DFT results

| Formula | Symmetry | System | Method | Remark | Result | experimental value |
|---|---|---|---|---|---|---|
| Zr2GeSiO8 | I-4 | - | PBE | - | electron effective mass 1.65 m_e | - |
| rhombohedral In2O3 | - | (10-11) facet, 9.2 Å slab | optB88-vdW | - | electron affinity 6.03 eV | In2O3 (Ia-3): electron affinity 4.5 eV |
| Fe2SeTe | Pmmn | (100) facet, 7.8 Å slab | PBEsol | - | work function 4.50 eV | - |
| ZrGeTe4 | Cmc21 | (110) surface, 7.7 Å film | PBEsol | - | surface energy 0.63 J/m2 | - |
| TiV2NbO8 | Pmmm | - | PBEsol | - | magnetic moment 0.23 μB/atom | - |
| SnGeO4 | I4_1md | (110) facet, 7.0 Å slab | PBE | - | surface energy 0.84 J/m2 | - |
| NbMoSe4 | P-6m2 | substitutional W on the Mo site, substituted fraction x = 1/4 | rev-vdW-DF2 | - | lattice constant a 3.375 Å; lattice constant c 12.92 Å; mean distance from the doped site to its 6 nearest neighbours 2.554 Å; change in volume per atom 0.063 % | - |
| NiGa2S4 | - | sheet | PBE | - | electron affinity 4.30 eV | - |
| Zn5S3Se2 | R3m | substitutional Ga on the Zn site (site 4 of 5), 6.67% Ga doping | LDA | doubtful: the moment doesn't fit the electron count, so bands are partly filled on this k-mesh | calculated widest gap near the Fermi level 1.190 eV; calculated gap between filled and empty levels 0.000 eV | - |
| NaGeSiN3 | Cm | - | PBE0@PBE | - | calculated band gap 4.98 eV | - |
| PdNiGaAl | P4mm | - | PBEsol | - | bulk modulus 172 GPa | - |
| Y2Sc3N5 | C2/m | - | PBEsol | - | formation energy -1.96 eV/atom | - |
| CoAl | R-3m | (11-20) facet, 9.4 Å slab | PBEsol | - | magnetic moment 0.36 μB/atom | - |
| TaNb3Ru4 | Cmmm | (010) facet, 17.8 Å slab | r2SCAN | - | calculated band gap 0.00 eV | - |
| Lu2O3 | - | (0001) thin film, approx. thickness 12 Å, S instead of the outermost O | PBE | doubtful | ionization potential 7.22 eV | - |
| CoNiGeSi | Pmc2_1 | - | r2SCAN | - | density of states within about 0.2 eV of the Fermi level 0.300 states/eV per atom | - |